Computed values

crystal	symmetry	case	functional	DOS near E$_F$ (about ±0.4 eV) [states/eV per atom]
tetragonal RuPtNiAl$_3$	#99	Pb-on-Pt substitution (Pb$_{\mathrm{Pt}}$), 1 of 4 replaced	PBEsol	0.377